According to r2SCAN+rVV10, Cu2CrSe4 (P-42m) has a length of lattice vector a of 5.376 angstrom, a cell parameter along the c axis of 5.406 angstrom, a density of 5.261 g cm⁻³, a mean nearest-neighbour (NN) spacing of 2.291 angstrom and an average spacing between adjacent layers of 5.406 angstrom.

According to HSE06 hybrid DFT, the Pt_Sc defect in zircon-type scandium vanadate (1 of 6 replaced) has a length of lattice vector a of 6.722 angstrom, a cell parameter along the c axis of 6.189 angstrom, an average nearest-neighbor distance at the 8-coordinate dopant site of 2.342 angstrom and a relative variation of the volume per atom of -0.103 %.

At the r2SCAN meta-GGA level, the Li_Ag defect (site 2 of 3) in Ag5Cu3 (P4/mmm) (1 of 20 replaced) shows a length of lattice vector a of 2.861 angstrom, a cell parameter along the c axis of 14.68 angstrom, an average nearest-neighbor distance at the 13-coordinate dopant site of 2.826 angstrom and a relative variation of the volume per atom of -0.695 %.

At the DFT (PBEsol) level, BaCdSbBr (C2/m) shows a length of lattice vector a of 8.437 angstrom, a unit-cell parameter b of 4.867 angstrom, a cell parameter along the c axis of 13.38 angstrom, a density of 5.597 g cm⁻³, a mean nearest-neighbour (NN) spacing of 3.034 angstrom and an average distance between Ba and its 6 nearest neighbours of 3.326 angstrom.

At the r2SCAN meta-GGA level, the Ga_Si defect (next to 4 Mo, 2 Si and 4 Ti) in Ti4Mo2Si5 (C2/c) (1 of 20 replaced) shows a length of lattice vector a of 9.220 angstrom, a unit-cell parameter b of 16.50 angstrom, a cell parameter along the c axis of 5.022 angstrom, an average nearest-neighbor distance at the 10-coordinate dopant site of 2.691 angstrom and a relative variation of the volume per atom of 0.427 %.

According to r2SCAN meta-GGA, Hf2Ti2BiSb (I4mm) has a length of lattice vector a of 3.991 angstrom, a cell parameter along the c axis of 15.62 angstrom, a density of 10.46 g cm⁻³, a mean nearest-neighbour (NN) spacing of 2.863 angstrom and a shortest interatomic contact of 2.822 angstrom.

At the r2SCAN meta-GGA level, Si substituting for C in HfW2C2 (R-3m) (1 in 14) shows a length of lattice vector a of 3.159 angstrom, a cell parameter along the c axis of 22.16 angstrom, an average nearest-neighbor distance at the 6-coordinate dopant site of 2.563 angstrom and a relative variation of the volume per atom of 3.487 %.

At the r2SCAN meta-GGA level, the Bi_Mg defect (site 3 of 3) in Mg3Cd3S5Se (Pm) (1 of 6 replaced) shows a length of lattice vector a of 7.267 angstrom, a unit-cell parameter b of 4.112 angstrom, a cell parameter along the c axis of 10.22 angstrom, an average nearest-neighbor distance at the 4-coordinate dopant site of 2.820 angstrom and a relative variation of the volume per atom of 3.581 %.

At the r2SCAN meta-GGA level, Sr2Ir4InGe3 (P-4m2) shows a length of lattice vector a of 4.297 angstrom and a cell parameter along the c axis of 10.56 angstrom.

According to DFT (PBEsol), LaMn2GeSi (I4mm) has a length of lattice vector a of 3.980 angstrom, a cell parameter along the c axis of 10.70 angstrom, a density of 6.849 g cm⁻³, a mean nearest-neighbour (NN) spacing of 2.515 angstrom and a shortest interatomic contact of 2.344 angstrom.

At the r2SCAN meta-GGA level, RhPt8 (I4/mmm) shows a length of lattice vector a of 8.332 angstrom, a cell parameter along the c axis of 3.920 angstrom, a density of 20.30 g cm⁻³, a mean nearest-neighbour (NN) spacing of 2.758 angstrom and an average distance between Pt and its 12 nearest neighbours of 2.777 angstrom.

According to r2SCAN meta-GGA, the Ge_Pb defect (6-fold site) in minium (lead tetroxide) (1 of 12 replaced) has a length of lattice vector a of 8.810 angstrom, a cell parameter along the c axis of 6.458 angstrom, an average nearest-neighbor distance at the 6-coordinate dopant site of 1.938 angstrom and a relative variation of the volume per atom of -4.598 %.